Computed values

## SeSi₂Sr₅ [#123]
DFT (PBEsol) results
a: 4.627 Å
unit cell dimension c: 12.16 Å

## quartz (O₂Si) [#152], (0001) face, d_slab = 9.1 Å
DFT (PBE) results
ionisation energy: 8.1 eV
measured: O2Si (amorphous): ionisation energy = 9.4 eV

## La2YH6F3 [R-3m]
revPBE results
remark: doubtful: it includes the strain energy of another functional's geometry
enthalpy of formation: -1.7 eV atom⁻¹

## Al₃As₇Ga₄InSb [#6]
DFT (PBEsol) results
enthalpy of formation: -0.3 eV atom⁻¹

## Ti3Hf2C2N3 [Cm], Si substituting for C (next to 3 Hf and 3 Ti), 25% Si
DFT (PBEsol) results
DOS near E_F (about ±0.4 eV): 0.336 states/eV per atom

## In2Sb4Se6Te3, sheet
hybrid DFT (HSE06) results
electron affinity (EA): 5.1 eV

## hexagonal GaS, free-standing 2D crystal, 3L
HSE06@PBE results
electron affinity (EA): 3.7 eV

## GeSi₄Sn₃ [#215]
PET-OMAD-S (machine-learned potential) results
G_VRH: 32.07 GPa
Hill Young's modulus E_H: 81.97 GPa
maximum zone-centre phonon frequency ω_max of the modelled cell: 357.4 1/cm
excess enthalpy over a mechanical mixture of F4̄3m SiSn and F4̄3m SiGe: 18.95 meV per atom
isotropic Poisson ratio (VRH): 0.278
empirically estimated Vickers hardness: 4.843 GPa

## CaCoAuAl9 [P-6m2]
rSCAN results
DOS near E_F (about ±0.4 eV): 0.328 states/eV per atom

## GaInO₄Zn [#160]
HSE06@PBE results
computed largest gap near E_F: 3.068 eV
computed gap between the highest occupied and lowest unoccupied levels: 3.068 eV
measured: GaInO4Zn (R-3m): band gap = 3.5 eV (single crystal)

## CdHgS₂Se₂Zn₂ [#6]
MACE-MPA-0+D3(BJ) (machine-learned potential) results
atomic volume: 24 A^3/atom

## WSiC2 [R3m]
DFT (PBE) results
a: 3.109 Å
unit cell dimension c: 16.88 Å

## SrCa [P4/mmm]
DFT (PBE) results
DOS near E_F (about ±0.4 eV): 1.268 states/eV per atom

## AlInN₂ [#33]
PET-MAD-S 1.6 (machine-learned potential) results
enthalpy of formation: -0.9 eV atom⁻¹

## Al4AsSb3 [Amm2]
DFT (PBEsol) results
atomic volume: 28 A^3/atom

## α-CdO₄S, (100) face, d_slab = 9.9 Å
DFT (PBE) results
surface formation energy: 0.3 J/m^2

## AlAs₂In₄P₃ [#160], (112̄0) face, d_slab = 6.2 Å
r2SCAN+rVV10 results
ionisation energy: 5.4 eV

## Al₂Cu₂Pt [#12], (001) face, d_slab = 17.8 Å
DFT (r2SCAN) results
DOS near E_F (about ±0.2 eV): 0.277 states/eV per atom

## Al₃GaN₄ [#156], (112̄0) face, d_slab = 4.7 Å
PBE+D3 results
remark: doubtful: it includes the strain energy of another functional's geometry
surface formation energy: 2.5 J/m^2

## HfSiTe₄ [#36]
rev-vdW-DF2 results
enthalpy of formation: -0.4 eV atom⁻¹

## LuS₄Sc₃ [#221]
MACE-MPA-0 (machine-learned potential) results
transverse sound velocity v_t of the polycrystalline aggregate: 3.362 km s⁻¹
Debye temperature from elastic wave velocities: 423.1 K

## GeN₄Si₂ [#11], (010) face, d_slab = 4.4 Å
DFT (LDA) results
surface formation energy: 3.0 J/m^2

## MgO₂Zn [#156], lithium-on-zinc substitution (LiZn) (site 2 of 2), sublattice concentration 1/8
PBE+D3(BJ) results
computed largest gap near E_F: 2.072 eV
computed gap between the highest occupied and lowest unoccupied levels: 0.000 eV
measured: Mg0.5Zn0.5O (alloy): band gap = 4.5 eV (film)

## monoclinic CoGe [C2/m], (110) surface, 10.6 Å film
DFT (PBEsol) results
work function Φ: 4.8 eV